DFT results

At the r²SCAN+rVV10 level, the etch step Cl2(g) → Cl (on its neighbour Ge) + Cl (on the site's own Ge), with the surface's Ge-Ge (the named bond) parted (the first reaction of Cl2 near the Ge-Ge back bond of (*Ge)2GeF2; once the site has reacted with 1 F2) on Ge(111), with one F on each top Ge atom (1.25 nm² cell) (remark: an adsorbed atom starts beneath the surface) shows a zero-point energy contribution to the activation energy from the adsorbed state of -0.01 eV, a ZPE correction to the transition-state energy (vs. separated reactants) of 0.01 eV, a ZPE correction to the adsorption energy before reaction of 0.02 eV and a difference in zero-point vibrational energy between the product and the separated reactants of 0.03 eV.
At the r²SCAN+rVV10 level, the etch step (*O)3SiF + CF3(g) → (*O)2SiF(CF3) + *O• (CF3• breaking the Si-O back bond, from the Si side) on α-cristobalite SiO2(101) with 4.9 F per nm² (1.63 nm² cell) shows a zero-point contribution to the activation barrier measured from the adsorbed reactant of -0.04 eV, a zero-point energy correction to the TS energy with respect to the isolated reactants of -0.03 eV, a zero-point energy correction to the adsorption energy prior to reaction of 0.01 eV and a zero-point energy difference, product minus isolated reactants of -0.01 eV.